Computed values

CaF2-type cobalt disilicide, (110) facet, 9.5 Å film by PBEsol -> workfunction 4.91 eV [experiment: CoSi2 (Fm-3m): work function = 4.4 eV]
Ru$_{2}$CoSn (Fm-3m), (110) facet, 6.5 Å film by PBE -> workfunction 4.56 eV
WGeSi, (001) film, about 12 Å thick ({110} on the underlying tetragonal axes) by PBEsol -> workfunction 4.43 eV
rock-salt ScN (Fm-3m), (110) surface, 7.9 Å film by RPBE -> workfunction 2.96 eV
iron (Fe), (110) film, about 8 Å thick, with Ni for the outermost Fe by PBE -> workfunction 4.71 eV
ScNbPTe$_{2}$ (R3m), sheet, 1 layer by PBE+D3(BJ) (remark: doubtful) -> workfunction 4.53 eV
R8 germanium, (11-20) facet, 17.3 Å film, hydrogen-capped by PBE -> workfunction 4.11 eV
mäkinenite (nickel selenide), (11-20) facet, 19.7 Å film by PBE -> workfunction 4.89 eV
rhombohedral Sb (R-3m), (0001) surface, 14.7 Å film by rSCAN (remark: doubtful) -> workfunction 4.35 eV [experiment: Sb (R-3m): work function = 4.55 eV (polycrystal, preferred literature value)]
Ca$_{2}$CuO$_{2}$Br$_{2}$, point defect S$_\text{Br}$ in a sheet, 1 in 8 by r²SCAN+SOC (remark: doubtful) -> workfunction 5.76 eV
Ti$_{2}$CTe$_{2}$ (I4/mmm), sheet, 1 layer by r²SCAN+rVV10 -> workfunction 4.64 eV
tin monoxide (SnO), point defect F$_\text{O}$ in a sheet, 5.56% F by LDA (remark: doubtful) -> workfunction 3.04 eV
TiTaGeSi3 (C2), (100) surface, 4.3 Å film by RPBE -> workfunction 4.21 eV
AuPdZn$_{2}$ (Fm-3m), (110) facet, 6.6 Å film by PBE -> workfunction 4.70 eV
δ-tungsten mononitride, (11-20) facet, 7.1 Å film by r²SCAN -> workfunction 4.50 eV [experiment: WN (phase not stated): work function = 5 eV (capacitor top electrode material)]
L10 PdPt (P4/mmm), (101) facet, 11.2 Å film by PBEsol -> workfunction 5.57 eV
NiPt (R-3m), (11-20) facet, 8.0 Å film by revPBE -> workfunction 4.42 eV
rhenium monosilicide (ReSi) (P2$_{1}$3), (001) facet, 4.8 Å film by PBE -> workfunction 5.01 eV
HgSnSe$_{3}$ (P3m1), sheet, 3 layers by LDA (remark: doubtful) -> workfunction 6.11 eV
AuCu$_{2}$ (P-3m1), (11-20) facet, 4.2 Å film by PBE -> workfunction 4.72 eV
MoAl$_{12}$ (Im-3), (001) facet, 3.8 Å film by LDA -> workfunction 4.30 eV
cobalt (Co), (111) film, about 8 Å thick by PBE+rVV10L -> workfunction 5.05 eV
iridium oxide (IrO$_{2}$), (100) film, about 11 Å thick, with S for the outermost O by RPBE -> workfunction 5.26 eV
β-tin (I4$_{1}$/amd), (110) facet, 12.4 Å film by RPBE -> workfunction 4.21 eV [experiment: Sn (β (white), I41/amd): work function = 4.42 eV (photoelectric)]